At the r2SCAN+rVV10 level, In$_{3}$Ga$_{3}$AlBN$_{8}$ (space group No. 8) shows a hole conductivity effective mass (directional harmonic mean) of 0.380 m0.
At the PBE level, the Ga$_{2}$PSb (1 0 0) surface (space group No. 31) (film 6.2 angstroms in thickness) shows an IP of 5.21 eV.
According to MACE-MPA-0 (machine-learned potential), a neutral vacancy on the gallium sublattice ($\mathrm{V_{Ga}}$) (4-fold site) in inverse spinel magnesium gallate (space group No. 74) (28-atom supercell, referenced to the pure elements) has a formation energy of 9.33 eV.
At the PBE0@PBE level, GeSiO$_{4}$ (space group No. 18) shows a computed width of the largest electronic gap close to E$_{F}$ of 5.550 eV and a computed electronic gap between occupied and empty levels of 5.550 eV.
At the PBE level, the K$_{4}$ZnCSe (11-20) surface (space group No. 160) (film 8.3 angstroms in thickness) (remark: doubtful) shows a DOS within ~0.2 eV of E$_{F}$ of 0.312 states/eV per atom.
According to rev-vdW-DF2, β-magnesium chloride (space group No. 164) has a c$_{44}$ of 5.49 GPa and a ν$_{H}$ of 0.259.
According to PBE, Al5As3Sb2 (space group R3m) has a hole conductivity effective mass (directional harmonic mean) of 0.207 m0.
At the LDA level, the (11-20) surface of CdHgSTe (space group P3m1) (6.5 Å film) shows a mean distance to the closest neighbouring atom of 2.519 angstrom, a height difference between the highest and lowest nuclei in the film of 4.913 angstrom and a minimum distance between any two atoms of 2.420 angstrom.